Simulation summary

Ag at the Σ13 (431)[-111] symmetric tilt grain boundary in fcc Cu, one solute atom per 0.98 nm²
functional: DFT-r2SCAN
remark: not checked against measurements
surface segregation energy from a substitutional site in bulk Cu, solute at its most stable site on either fracture surface (negative if bound): -0.86 eV

P at the Cu(111)/TaN(0001) coincidence interface with Ta-terminated WC-type TaN, area per solute 0.66 nm², supercell with 4:3 surface cells, rotation angle 30°, in-plane strains in TaN of -0.6% and -0.6%
functional: DFT-r2SCAN
remark: not checked against measurements; an idealized interface, with no sites tried inside the TaN; the host has moments that may be an artifact; the conductor would break within itself first
free-surface segregation energy in copper, solute on the Cu fracture surface, referenced to a bulk substitutional site (negative if bound): -1.02 eV

Au at the Cu(111)/TiN(111) coincidence interface with N-terminated TiN, area per solute 0.66 nm², supercell with 4:3 surface cells, rotation angle 30°, in-plane strains in TiN of -2.4% and -2.4%
functional: DFT-r2SCAN
remark: not checked against measurements; an idealized interface, with no sites tried inside the TiN
ΔE$_{seg}$^s, bulk Cu substitutional site → TiN fracture surface (negative if segregation is favored): 1.53 eV